First-principles data

Q: What does r²SCAN give for VTi2C3 (#62)?
A: The mass density is 5.22 g cm⁻³, the energy above the convex hull of competing phases is 28 meV/atom, the cohesive energy is 6.97 eV per atom and the N(E_F) is 0.30 per eV per atom.

Task: estimate the r²SCAN result for Ni3Ge (P63/mmc).
Answer: average energy of a set of vacancies 1.08 eV

Q: What does r²SCAN give for GdCoGe2 (Cmcm)?
A: The V/N is 17.3 Å3/atom.

Task: estimate the r²SCAN result for the (001) surface of TbMn4Al8 (I4/mmm).
Answer: work function Φ 3.59 eV

Q: What does r²SCAN give for a neutral Se vacancy in Bi2Ca2Se5 (#164)?
A: The total magnetic moment change ΔM upon vacancy formation is 0.00 μB.

Task: estimate the GGA-PBEsol result for a (0001)-oriented surface of Pt3NaB (#191).
Answer: work function Φ 4.05 eV

Q: What does r²SCAN give for a neutral Al vacancy in SrLaAlO4 (LSAO) (#107) (Al-rich conditions)?
A: The E_f is 12.41 eV.

Task: estimate the the study of a defect (r²SCAN, against HSE06's band edges) result for a C interstitial defect in HfZnN2 (#156).
Answer: mid-gap defect formation energy in the most favourable chemical-potential limit 4.13 eV and interstitial formation energy at mid-gap (elemental reference) 4.13 eV

Task: estimate the HSE result for CaAlO(BO3) (Ccc2).
Answer: computed bandgap energy 6.59 eV

Q: What does r²SCAN give for a (21-31)-oriented surface of Ni12Sc2P7 (#174) (spin polarisation off)?
A: The E_surf is 1.58 J m-2.

Task: estimate the r²SCAN result for Y3SbO7 (Cmcm).
Answer: bulk modulus K 170 GPa

Task: estimate the r²SCAN result for In24MnSi23O72 (#149).
Answer: V/N 13.4 Å3/atom

Task: estimate the r²SCAN result for ZnZr4C2 (#63).
Answer: V/N 16.4 Å3/atom

Q: What does r²SCAN give for ordered InSb0.5P0.5 (#115)?
A: The computed bandgap energy is 0.07 eV.

Task: estimate the HSEsol result for SrMg3Cd8Te12 (P1).
Answer: V/N 34.9 Å3/atom

Q: What does r²SCAN give for interstitial As in PrMg5 (P6/mmm) (remark: 4f moments left out)?
A: The ΔV_rel(As_i) is 9.0 Å^3 and the change in total magnetic moment of the cell on adding one As atom is 0.00 μB.

Task: estimate the r²SCAN+rVV10 result for the (010) surface of GaS2 (P-1).
Answer: ionization energy 5.34 eV

Task: estimate the r²SCAN+rVV10 result for Cu2HgO4 (P-1).
Answer: net magnetic moment μ 0.00 μ_B/atom

Q: What does r²SCAN give for Ti6NiC4 (C2/m)?
A: The bulk modulus K is 157 GPa.

Q: What does r²SCAN+U+rVV10 give for a (0001)-oriented surface of NiS2O6F2 (#147)?
A: The H2O adsorption energy is -0.14 eV.

Task: estimate the r²SCAN+rVV10 (on a learned potential's structures, which DFT didn't relax again where its forces were small, with any size correction from that potential's own relaxations) result for PbGe2I6 (#148) (ion: I, by: vacancy, directions: 1).
Answer: activation energy for iodine migration by the vacancy mechanism along the most favourable path 0.73 eV

Task: estimate the r²SCAN result for Bi4Cs2Se7 (#11).
Answer: shear modulus G 16 GPa and Young's modulus 40 GPa

Q: What does HSE give for Sr3AlAs3 (Cmce)?
A: The computed bandgap energy is 1.58 eV.

Task: estimate the r²SCAN result for RuMn2Ge5 (#118).
Answer: V/N 15.0 Å3/atom